Simulation summary

compound	space group	theory	result
FrAg3S2	P-3m1	r2SCAN	length of lattice vector a 5.931 Å; lattice constant c 6.389 Å; mass density 5.212 g/cc; avg. NN distance rNN 2.613 Å
TiV2TaSi4	Pmm2	LDA	electronic DOS in a window of about ±0.2 eV centered on the Fermi energy 0.513 states/eV per atom
Ta2Ti2MoP5	P-6m2	r2SCAN	mass density 7.601 g/cc; avg. NN distance rNN 2.495 Å; length of lattice vector a 3.313 Å; lattice constant c 16.28 Å; avg. NN distance at the Ti site (6 neighbors) 2.520 Å
TaVGe2Si2	Amm2	r2SCAN	formation energy -0.19 eV atom⁻¹